Calculated properties

compound; symmetry; case; functional; remark; result
YLuH2O2S2; Pm, monoclinic; +2.4% biaxial strain in the (001) plane, other dimensions held; DFT (r2SCAN); -; "orientationally averaged effective hole mass (harmonic average) 1.068 m0; median photon energy hν for optical transitions 7.101 eV; energy relative to the unstrained structure 8.943 meV/atom; half-trace of the in-plane stress tensor (compression negative) 4.128 GPa"
ZrMoWO8; Cm, monoclinic; -0.75% uniaxial strain along [010]; GLLB-SC; doubtful; orientationally averaged effective hole mass (harmonic average) 2.416 m0
C4H20Cl6Ir2O6; P-1, triclinic; +0.8% biaxial strain in the (001) plane; rVV10; doubtful; orientationally averaged effective hole mass (harmonic average) 8.285 m0
Ga2AlB2N5; R3m, rhombohedral; -; DFT (PBEsol); -; orientationally averaged effective hole mass (harmonic average) 0.705 m0